First-principles data

* TaMo5 (space group Cmmm, #65), +2% equibiaxial strain in (001): EAM (force field) (remark: without LO-TO splitting) highest zone-center phonon frequency 272 cm-1
* Ga3AlN3P (space group R3m, #160): HLE17 hole mass (harmonic mean over directions) 0.371 m_e
* Zr4NiCu (space group I422, #97): hybrid DFT (HSE06) volume 18.7 Å³/atom
* CGe5 (space group P3m1): DFT (LDA) density of states within about 0.2 eV of the Fermi level 0.088 states/eV per atom
* Ta4CuGa (space group I422, #97): hybrid DFT (HSE06) theoretical band gap 0.00 eV
* MgHfNiZn (space group F-43m): hybrid DFT (HSE06) lowest optical phonon at the zone centre (negative if imaginary) 107.0 cm⁻¹
* ZrSiNbN3 (space group P3m1, #156): HSE12s density of states within about 0.2 eV of the Fermi level 0.235 states/eV per atom
* Ni2GeO4 (space group Fd-3m), -1% biaxial strain in the (001) plane: rigid-ion Morse (force field) (remark: without LO-TO splitting) highest zone-center phonon frequency 902 cm-1
* Rb2TeBr3Cl3 (space group Cm): vdW-DF3-opt1 formation energy -1.41 eV/atom
* ScZr2Al (space group I4/mmm): DFT (PBEsol) elastic Debye temperature 359.7 K
* Ba2OsBiO6 (space group R-3, #148): r2SCAN+D3(BJ) (remark: not the ground state) volume 15.3 Å³/atom
* ZrTi3B2S2 (space group P3m1): hybrid DFT (HSE06) theoretical band gap 0.00 eV